Calculated properties

diamond cubic Si (space group Fd-3m), interstitial Zr, charge 0, spin 1, about C3v symmetry, nucleus: Si with 4 Si at 2.33 to 2.49 Å and 1 Zr at 2.82 Å, 2.82 Å from the atom with the most spin, mean of 3 alike
functional: r2SCAN on HSE06 geometries
remark: the ground state is unsure; not fully relaxed; the isotropic part lacks core polarization
²⁹Si isotropic hf coupling (A_xx + A_yy + A_zz)/3: 0.71 MHz
axial spin-dipolar term b of the ²⁹Si A-tensor (A∥ = a_iso + 2b): -2.34 MHz